Simulation summary

Q: What does r2SCAN+rVV10 give for a (100) slab of AuBiNa2 (space group Cmcm) (top layer Na, then AuBi, from the bulk band edges)?
A: The electron affinity is 1.95 eV.

Q: What does HSE06 on a learned potential's paths give for vacancy-mediated silver self-diffusion in chalcopyrite AgInS2 (space group I-42d) (ion charge: 1, path: the easiest)?
A: The migration barrier is 0.60 eV.

Q: What does r2SCAN meta-GGA give for a (110) slab of B2FeIr5Mg2 (space group P4/mbm) (top layer half a layer of Fe, then MgIr2)?
A: The moment within spheres of topmost atoms (Fe) is 3.39 μB.

Task: estimate the r2SCAN with HSE06 band edges result for N on O's site in NaHf2(AsO4)3 (space group R-3c) (site 36f at 0.01 0.19 0.19).
Answer: unpaired electrons (charge +1) 2, unpaired electrons (charge 0) 1 and unpaired electrons (charge -1) 0.00

Task: estimate the r2SCAN with HSE06 band edges result for antisite nitrogen on the aluminum sublattice (NAl) in zinc-blende AlN.
Answer: unpaired electrons (charge +2) 0.00, unpaired electrons (charge +1) 1, unpaired electrons (charge 0) 0.00, unpaired electrons (charge -1) 1 and unpaired electrons (charge -2) 0.00

Task: estimate the r2SCAN meta-GGA result for the (001) surface of Y2IrSi2 (space group C2/m) (ending in Y over Si).
Answer: surface energy 1.25 J/m2

Task: estimate the r2SCAN meta-GGA result for the (0001) surface of MgZr2 (space group R-3m) (ending in Zr over Zr and, on the other side, ending in Mg over Zr).
Answer: mean surface energy 1.26 J/m² and mean tensile surface stress averaged over directions 1.1 N/m

Q: What does r2SCAN with HSE06 band edges give for Ni on Ta's site in Ba3CdTa2O9 (space group P-3m1) (remark: further charges may be stable)?
A: The unpaired electrons (charge +2) is 3, the unpaired electrons (charge +1) is 0.00, the unpaired electrons (charge -1) is 0.00, the unpaired electrons (charge -2) is 1 and the unpaired electrons (charge -3) is 2.

Q: What does HSE06 hybrid DFT give for the (100) surface of CaFeTi2O6 (space group P42/nmc) (ending in Ca2Fe2O4 over 3 O, from the bulk band edges)?
A: The electron affinity is 1.99 eV.

Task: estimate the r2SCAN+rVV10 result for a (100) slab of Al2S2Te (space group I41md) (top layer Al, then S and Al2Te2S2, from the bulk band edges).
Answer: ionization potential 5.33 eV

Q: What does r2SCAN meta-GGA give for a (010) slab of B6Mn5 (space group Cmmm) (top layer Mn, then B and B)?
A: The mean surface energy is 2.32 J/m² and the mean tensile surface stress averaged over directions is 0.2 N/m.

Task: estimate the r2SCAN+rVV10 with HSE06 band edges result for chlorine incorporated on the sulfur sublattice (ClS) in AsCs3S4 (space group Pnma) (growth environment most conducive to this defect, lattice site 4c (0.21, 0.25, 0.75)).
Answer: formation energy with Fermi level in mid gap 1.05 eV

Q: What does r2SCAN+rVV10 with HSE06 band edges give for aluminum incorporated on the magnesium sublattice (AlMg) in Mg3Se2Te (space group Cc) (position 4a, x/a = 0.03, y/b = 0.41, z/c = 0.02) (remark: further charges may be stable)?
A: The unpaired electrons (charge +1) is 0.00 and the unpaired electrons (charge 0) is 1.

Q: What does r2SCAN with HSE06 band edges give for the nitrogen self-interstitial (N_{i}) in orthorhombic N2SiZn (defect formation energy minimized over growth conditions)?
A: The formation energy with Fermi level at valence band top (charge -3) is 18.62 eV.

Task: estimate the r2SCAN with HSE06 band edges result for the sodium self-interstitial (Na_{i}) in As4GeNa8 (space group Fd-3m) (defect formation energy minimized over growth conditions) (remark: further charges may be stable).
Answer: formation energy with Fermi level in mid gap 0.14 eV

Task: estimate the HSE06 hybrid DFT result for W on In's site next to interstitial H in InGaZnO4 (space group P2/m) (an ordered alloy).
Answer: net spin moment (charge +3) 1 μB and net spin moment (charge +2) 2 μB

Q: What does r2SCAN+rVV10 with HSE06 band edges give for Cu2MgSiTe4 (space group I-42m)?
A: The p type limit above valence band is -0.07 eV and the n type limit below conduction band is 0.97 eV.

Task: estimate the HSE06 hybrid DFT result for an arsenic vacancy (VAs) in AsIn4P3 (space group P-43m) (remark: further charges may be stable).
Answer: transition level above valence band (+1/-1) 0.92 eV and transition level below conduction band (+1/-1) 0.22 eV

Q: What does r2SCAN meta-GGA give for the (001) surface of CePd2As2 (space group I4/mmm) (ending in half a plane of Ce over As)?
A: The moment within spheres of topmost atoms (Ce) is 1.05 μB.

Task: estimate the r2SCAN meta-GGA result for a (21-30) slab of H7Mg3Re (space group P63/mmc) (top layer half a layer of H, then 2 H (out of Mg2H3), Mg2H (out of Mg2H3), half a layer of H and Mg2Re2).
Answer: outer atoms move out from slab middle (H) 0.03 Å

Q: What does r2SCAN meta-GGA give for the (101) surface of La4N2S3 (space group Pnnm) (ending in S (out of LaS) over La (out of LaS) and La, from the bulk band edges)?
A: The ionization potential is 5.13 eV.

Task: estimate the HSE06 hybrid DFT result for O on N's site in SrC2O2N2 (space group R3c) (site 18b at 0.04 0.13 0.38).
Answer: transition level above valence band (+1/-1) 3.99 eV and transition level below conduction band (+1/-1) 1.39 eV

Task: estimate the r2SCAN meta-GGA result for the (101) surface of MgTaN2 (space group I41/amd) (ending in MgN over TaN).
Answer: outer atoms move out from slab middle (Mg) 0.00 Å and outer atoms move out from slab middle (N) -0.09 Å

Task: estimate the HSE06 hybrid DFT result for Tl vacancy in TlAgTe (space group Pnma).
Answer: transition level above valence band (0/-1) 0.00 eV and transition level below conduction band (0/-1) 1.08 eV